When Cd5Zn2SSe6 [R3m] is calculated with DFT (PBEsol), the calculated band gap is 0.56 eV.

We ran AM05 on BaO6SrZr2 [Pmm2, No. 25] (remark: doubtful) and found that its hole mass (harmonic mean over directions) is 1.421 m_e.